DFT results

| formula | symmetry | case | functional | result |
|---|---|---|---|---|
| SrO$_{2}$ (strontium peroxide) | Pnma, No. 62 | (010)-plane biaxial strain: +1% | r2SCAN | calculated E$_{g}$^dir 3.241 eV |
| ordered Mg$_{0.25}$Zn$_{0.75}$S$_{0.75}$Se$_{0.25}$ | Cm, No. 8 | - | PBEsol | volume per atom 21 Å^3/atom |